Computed values

Within PBEsol, Ge12 Pb1 Si3 (space group P3m1, #156) is found to have an electronic density of states near the Fermi level (within about 0.4 eV) of 0.134 states/eV per atom.
AlB2-type TiB2 (space group P6/mmm, #191) was studied in PBEsol+SOC, where its electronic density of states near the Fermi level (within about 0.4 eV) equals 0.144 states/eV per atom.
Within LDA, Mg2Y6Ga3Si (space group I4mm) is found to have an electronic density of states near the Fermi level (within about 0.4 eV) of 0.653 states/eV per atom.
Ge1 Pb2 S8 Si1 (space group C2/m, #12) was studied in SCAN+rVV10, where its electronic density of states near the Fermi level (within about 0.4 eV) equals 0.338 states/eV per atom.
Ge3 Hf4 Nb2 Si1 Ta2 (space group C2, #5) was studied in HSE06, where its electronic density of states near the Fermi level (within about 0.4 eV) equals 0.356 states/eV per atom and its ΔH_mix relative to Hf2TaNbGe2 (Immm) and Hf2TaNbSi2 (Immm) equals -0.242 meV per atom.
Within PBEsol, Mg2InRu3Ir3Sn3 (space group Imm2) is found to have an electronic density of states near the Fermi level (within about 0.4 eV) of 0.253 states/eV per atom, a Hill shear modulus of 97.98 GPa, a polycrystalline Young's modulus (Hill) of 251.2 GPa, a frequency of the highest optical mode at Γ in the computed cell of 300.6 cm⁻¹, a ΔH_mix relative to MgRuIrSn (F-43m) and InRuIrSn (F-43m) of -27.31 meV per atom and a νH of 0.282.
Within r2SCAN+rVV10, Nb1 Ni1 Pt2 (space group C2/m, #12) is found to have an electronic density of states near the Fermi level (within about 0.4 eV) of 0.914 states/eV per atom, a spin polarization near EF of 26.24 % and a maximum local spin moment of 0.392 μB.
Ni1 Te5 (space group P2/m, #10) was studied in SOGGA, where its electronic density of states near the Fermi level (within about 0.4 eV) equals 0.480 states/eV per atom.